Simulation summary

Within HISS, H interstitial in amorphous In-W-Zn-O (In:W:Zn = 3:1:2) (averaged across sites) (remark: a learned potential made the glass; not checked against measurements) is found to have a smallest single-jump barrier for the proton to move to another O, charge +1 of 0.80 eV and an E_a,min of the single hop from H on metal to hydroxyl, q = -1 of 1.16 eV.
O at an interstitial site in amorphous Ga-Zn oxide (Ga:Zn = 5:1 at. ratio) (averaged across sites) was studied in r2SCAN meta-GGA (remark: a learned potential made the glass; not checked against measurements; it may sooner change its charge at most sites; a lower hop is often missed), where its lowest single-hop barrier (charge 0, the O-O bond passes to another pair of O) equals 1.03 eV.